Simulation summary

r²SCAN molecular dynamics predicts that the recoil ejection of HfCl from the surface of amorphous HfO2 (6.7 OH per nm²) after substitution of Cl for OH at 6.7 per nm² (single trajectory, E_recoil = 15.38 eV, HfCl with its bridging ligands kicked collectively along the outward normal, 3 Hf–O + 3 Hf–Cl + 1 Cl–Hf bonds to the surface, Hf depth 3.66 Å below the top atom, cell area 1.19 nm², 0 K) (remark: may be off, as the trajectory didn't conserve energy well; a learned potential made the glass) has a PE gain (t = 15.21 fs) of 2.18 eV, a PE gain (t = 31.55 fs) of 5.08 eV, a PE gain (t = 48.88 fs) of 7.12 eV, a PE gain (t = 71.79 fs) of 8.58 eV, a PE gain (t = 101.95 fs) of 9.20 eV and a PE gain (t = 137.74 fs) of 9.04 eV.